{"compound": "a-InGaZnO4 at a low density of 4.75 g/cm³", "system": "O atom (bonded to 2 In, 1 Ga and 1 Zn at 2.02 to 2.30 Å), quenched structure 6, no defects", "method": "r²SCAN", "remark": "such values missed their lab check; a learned potential made the glass; the sign means little, as η is near 1", "¹⁷O quadrupolar coupling constant C_Q [MHz]": -2.56, "electric field gradient asymmetry parameter": 0.99}
{"compound": "amorphous multicomponent oxide with In, Ga and Zn cations in a mole ratio of 1:1:2", "system": "O atom (bonded to 1 In, 1 Ga and 1 Zn at 1.96 to 2.14 Å), quenched structure 3, no defects", "method": "HSE06 on r²SCAN geometries", "remark": "such values missed their lab check; a learned potential made the glass", "¹⁷O quadrupolar coupling constant C_Q [MHz]": 4.66}